DFT results

Within DFT (PBEsol), the point defect W_Mo in rubidium molybdenum oxide (Rb2MoO4) (space group P-1, no. 2) (site fraction 1/4) is found to have a lattice constant a of 6.232 Å, a lattice constant b of 7.107 Å, a lattice constant c of 7.823 Å, a mean distance from the doped site to its 4 nearest neighbours of 1.794 Å and a change in volume per atom of 0.321 %.